First-principles data

Within r2SCAN+rVV10 with HSE06 band edges, R-3m MgAl2Se4(0001) on P63/mmc WSe2(0001) is found to have a valence band offset of MgAl2Se4 with respect to WSe2 of -0.25 eV and a conduction band offset of MgAl2Se4 with respect to WSe2 of 0.29 eV.

Within DFT-HSE06, the AlAs(110) [F-43m]/Si(110) [Fd-3m] heterojunction (remark: this method missed its lab check) is found to have a conduction band offset of AlAs with respect to Si of 0.30 eV.

Within DFT-r2SCAN, Nb on AlP(110) is found to have an interface energy of 0.47 J/m^2.

Within r2SCAN+rVV10 with HSE06 band edges, monolayer PtSe2 on CoSi2(110) (remark: this method failed a lab check: a barrier's change between two contacts, against spectra) is found to have an n-SBH of 0.954 eV and a p-SBH of 0.787 eV.

Within r2SCAN+rVV10 with HSE06 band edges, the LaAlO3(11-20) [R-3c]/InTaO4(110) [P2/c] heterojunction is found to have a valence band offset of LaAlO3 with respect to InTaO4 of 0.84 eV and a conduction band offset of LaAlO3 with respect to InTaO4 of 0.73 eV.

Within r2SCAN+rVV10, Fm-3m Al(100) on Pnna GeAsSe(001) is found to have a smallest cross-interface atomic separation of 2.45 Å and an interface dipole of -0.49 eV.

the CdSnP2(110) [I-42d]/AlInP2(100) [P-4m2] [zincblende (110)] heterojunction was studied in DFT-HSE06 (remark: not checked against measurements), where its valence band offset of CdSnP2 with respect to AlInP2 equals 0.25 eV and its conduction band offset of CdSnP2 with respect to AlInP2 equals -0.73 eV.

Within r2SCAN+rVV10 with HSE06 band edges, a Mg(10-10) [P63/mmc]/AgCd2GaS4(010) [Pmn21] Schottky contact (remark: this method failed a lab check: a barrier's change between two metals on one substrate) is found to have an n-SBH of 0.43 eV and a p-SBH of 1.80 eV.

Within r2SCAN+rVV10 with HSE06 band edges, a Nb4AlC3(0001) [P63/mmc]/BN(110) [F-43m] Schottky contact (remark: this method failed a lab check: a barrier's change between two metals on one substrate) is found to have an n-SBH of 3.02 eV and a p-SBH of 2.77 eV.

Within r2SCAN+rVV10 with HSE06 band edges, a film of Bi(0001) on Ca-terminated orthorhombic perovskite-structured CaSnO3(010) is found to have an n-SBH of 1.29 eV.

a ZrGa2/3C-SiC(100) Schottky contact was studied in r2SCAN with HSE06 band edges (remark: this method failed its lab check), where its n-SBH equals 0.48 eV and its p-SBH equals 1.74 eV.

Within DFT-r2SCAN, amorphous Sr0.7Zr0.3O1.3 on monolayer WS2 (remark: a learned potential made the glass; this method failed its lab check) is found to have a gate insulator density ρ_ins of 4.426 g cm⁻³ and an electronic dielectric constant of the gate insulator of 3.360.

a ZrSiSe(001) [P4/nmm]/Bi2Se3(0001) [R-3m] stack was studied in r2SCAN+rVV10 (remark: this method failed a lab check: work of separation), where its interface separation energy equals 0.31 J/m^2.

Within a dielectric-dependent hybrid + SOC, the junction between LaGaO3 and KTaxNb1−xO3 (x = 0.5), strained to K0.5Ag0.5NbO3 (001) is found to have a valence band offset of LaGaO3 with respect to KTa0.5Nb0.5O3 of -0.008 eV, a computed energy gap of LaGaO3 of 5.556 eV and a computed energy gap of KTa0.5Nb0.5O3 of 3.329 eV.

CoAl on BeTe(001) was studied in r2SCAN with HSE06 band edges (remark: this method failed a lab check: a barrier's change between two contacts on one III–V crystal; this method failed a lab check: a barrier's change between two nitrides or other such compounds on Si or Ge), where its n-SBH equals 1.42 eV and its p-SBH equals 0.99 eV.

a Cu3Sn(100) [Pmmn]/CuGaTe2(110) [I-42d] stack was studied in r2SCAN+rVV10, where its smallest cross-interface atomic separation equals 2.44 Å and its interface dipole equals 0.30 eV.

Within r2SCAN+rVV10, a HoMg(110) [Pm-3m]/HfIr3(110) [Pm-3m] stack is found to have an interface separation energy of 4.78 J/m^2, a smallest cross-interface atomic separation of 2.62 Å and a work function difference (HoMg minus HfIr3) of -1.17 eV.

Within DFT-r2SCAN, a film of crystalline Mo3AlN4 on a-HfO2, with 2 O/nm² at the interface (remark: a learned potential made the glass) is found to have a work function of the metal surface exposed by separating the interface of 4.878 eV and an unrelaxed work of separation of 3.832 J/m^2.

Within r2SCAN+rVV10, Bi(0001) on Nb-ended Nb2AlC(0001) (211 MAX structure) is found to have a work of interfacial separation per unit area of 1.86 J/m^2, a work of adhesion W_ad (at most 2γ_metal) of 0.62 J/m^2, a Young's contact angle of 0 ° and an interface spacing of 2.47 Å.

β-Al0.5In0.25Ga1.25O3/β-In0.25Ga1.75O3 on β-Ga2O3(−201) was studied in a dielectric-dependent hybrid + SOC, where its conduction band offset of β-In0.25Ga1.75O3 with respect to β-Al0.5In0.25Ga1.25O3 equals -0.312 eV, its computed energy gap of β-Al0.5In0.25Ga1.25O3 equals 5.183 eV and its computed energy gap of β-In0.25Ga1.75O3 equals 4.871 eV.

Within r2SCAN+rVV10, a Mo2B(001) [I4/mcm]/InGa3N4(010) [Cm] [wurtzite (11-20)] stack (remark: this method failed a lab check: work of separation) is found to have an interface separation energy of 3.61 J/m^2.

Within r2SCAN+rVV10 with HSE06 band edges, an YSi2(103) [I41/amd]/AlGaN2(100) [Pmc21] [wurtzite (11-20)] Schottky contact (remark: this method failed a lab check: a barrier's change between two metals on one substrate) is found to have an n-SBH of 1.54 eV and a p-SBH of 2.85 eV.

a LuIr2(100) [Fd-3m]/WO3(001) [P4/nmm] Schottky contact was studied in r2SCAN+rVV10 with HSE06 band edges (remark: this method failed a lab check: a barrier's change between two metals on one substrate), where its n-SBH equals -0.78 eV and its p-SBH equals 2.45 eV.

Within r2SCAN+rVV10 with HSE06 band edges, a ScPt(110) [Pm-3m]/As2O5(101) [P212121] Schottky contact (remark: this method failed a lab check: a barrier's change between two metals on one substrate) is found to have an n-SBH of 0.19 eV and a p-SBH of 3.60 eV.